r²SCAN gives Sc4CdCu2Zn [R-3m, #166] an elastic stiffness constant C33 of 160.1 GPa, an elastic stiffness constant C44 of 35.60 GPa, a Voigt-Reuss-Hill Poisson ratio ν_VRH of 0.294, a polycrystalline longitudinal elastic wave velocity vl of 5.082 km s⁻¹, a S-wave velocity of the polycrystalline material of 2.745 km s⁻¹ and an elastic-constant Debye temperature TD of 344.4 K.